Calculated properties

* zinc-blende ZnS in F-43m, (110) surface, 3.8 Å film: rev-vdW-DF2 (remark: doubtful: it includes the strain energy of another functional's geometry) surface energy σ 0.50 J/m^2
* titanium aluminum silicide Ti4Al3Si5 in No. 8: PBEsol volumetric mass density 3.922 g/cc, mean nearest-neighbour distance 2.558 Å, a-axis lattice constant 7.224 Å, lattice parameter b 7.333 Å, unit-cell parameter c 6.843 Å, β (conventional cell) 105.3 degrees